First-principles data

When BaRhO<sub>6</sub>I [P312] is calculated with r2SCAN (remark: without LO-TO splitting), the highest-frequency Γ mode without LO–TO splitting is 664 cm-1. We ran LDA on TiNbMoAl [P4mm] (+5.4% [001]/[110] shear strain) and found that its calculated energy gap is 0.0 eV. We ran r2SCAN+rVV10 on ZrMoSe<sub>2</sub>Te<sub>2</sub> [P3m1] (remark: without LO-TO splitting) and found that its highest-frequency Γ mode without LO–TO splitting is 270 cm-1. When Li<sub>2</sub>MgGa [Fm-3m] is calculated with LDA (remark: without LO-TO splitting), the highest-frequency Γ mode without LO–TO splitting is 374 cm-1. When TiW<sub>3</sub>CN<sub>3</sub> [Amm2] is calculated with PBEsol, the lowest ω<sub>opt</sub>(Γ) (< 0 if imaginary) is 164.5 cm-1, the λ<sub>e</sub>-ph is 0.352 and the electron mean free path at 300 K is 7.643 nm. We ran PBEsol on Sr<sub>4</sub>As [Pm-3m] (at the lattice parameters of Ba<sub>4</sub>As) (remark: doubtful) and found that its room-temperature resistivity is 169 μΩ·cm. We ran PBEsol on SrSeF<sub>6</sub> [C2/m] (remark: doubtful) and found that its volume is 19 Å^3/atom. When BaSr<sub>2</sub>CaSe<sub>4</sub> [Cmmm] (under biaxial strain of -1.5% in the (010) plane) is calculated with mTASK, the calculated direct band gap is 3.872 eV. We ran r2SCAN+rVV10+SOC on Ir<sub>6</sub>Cu<sub>3</sub>MgZn<sub>2</sub> [Cmm2] and found that its calculated energy gap is 0.0 eV. When HfMoB2 [Amm2] is calculated with r2SCAN, the N(E) within ~0.2 eV of E<sub>F</sub> is 0.140 states/eV per atom, the Drude plasma energy ħω_p averaged over directions is 2.679 eV and the direction-averaged ρλ is 37.78 10⁻¹⁶ Ω m². We ran OFR2 on MoCu<sub>2</sub>Al [P2/m] (at the lattice parameters of TiCu<sub>2</sub>Al) and found that its N(E) within ~0.2 eV of E<sub>F</sub> is 0.533 states/eV per atom. When RbLiWO<sub>4</sub> [I-4] is calculated with LDA (remark: doubtful), the hole conductivity effective mass (directional harmonic mean) is 4.372 m_e. When AuAsTe<sub>4</sub> [C2/m] ([100] axis strained uniaxially by +1.5%) is calculated with r2SCAN, the N(E) within ~0.2 eV of E<sub>F</sub> is 0.508 states/eV per atom, the strain energy is 0.725 meV per atom and the axial stress under uniaxial loading (tensile positive) is 0.604 GPa. We ran PBEsol on MgAg2PbSe4 [I-42m] (remark: without LO-TO splitting) and found that its highest-frequency Γ mode without LO–TO splitting is 276 cm-1. When TaNb2WP4 [Pmm2] is calculated with optB86b-vdW, the N(E) within ~0.2 eV of E<sub>F</sub> is 0.413 states/eV per atom. We ran HSE06 on α-quartz GeO2 [P3121] (+4.5% shear strain between [1-100] and [11-20]) and found that its calculated energy gap is 5.4 eV. Experimentally, unstrained GeO2 (hexagonal, quartz type, P3121) has a band gap of 6.6 eV. We ran PBEsol on Al<sub>7</sub>P<sub>4</sub>As<sub>3</sub> [R3] and found that its electron effective mass m* is 0.31 m_e. When Al<sub>4</sub>SnSb<sub>2</sub>Te [I-42m] is calculated with r2SCAN, the hole conductivity effective mass (directional harmonic mean) is 0.209 m_e and the highest zone-center phonon frequency of the computed cell is 339.8 cm-1. We ran SevenNet-0+D3(BJ) (machine-learned potential) on Li<sub>2</sub>TiO<sub>3</sub> [Cmmm] (at the lattice parameters of Li<sub>2</sub>ZrO<sub>3</sub>) (remark: without LO-TO splitting) and found that its highest-frequency Γ mode without LO–TO splitting is 576 cm-1. When Zn<sub>5</sub>SSe<sub>4</sub> [I-4m2] is calculated with r2SCAN+D3(BJ)-ATM, the hole conductivity effective mass (directional harmonic mean) is 0.306 m_e. When Rb<sub>4</sub>SeS<sub>5</sub> [Cm] is calculated with r2SCAN+D4, the orientationally averaged electronic relative permittivity ε<sub>r</sub>,∞ is 3.727 and the directionally averaged long-wavelength refractive index is 1.930. We ran rMS-RPBEl on Pt2AlGe [Pmc21] (remark: doubtful: the cell and its end members may not have kept one structure) and found that its enthalpy of mixing ΔH<sub>mix</sub> from the Pnma end members PtGe and PtAl is -17.28 meV per atom. When beta1-Ni<sub>3</sub>Si is calculated with PBEsol (remark: without LO-TO splitting), the highest-frequency Γ mode without LO–TO splitting is 338 cm-1. We ran LDA on FeSi-type RuSi [P2<sub>1</sub>3] (under biaxial strain of -3% in the (111) plane) and found that its strain energy is 37.28 meV per atom and its average in-plane stress (tensile positive) is -15.67 GPa.